PET-OMAD-S (machine-learned potential) run on Cs2IF (space group P4/mmm) (remark: doubtful: the cell and its end members may not have kept one structure) finished: ΔE_mix vs. Fm-3m CsF and Fm-3m CsI = 224.9 meV per atom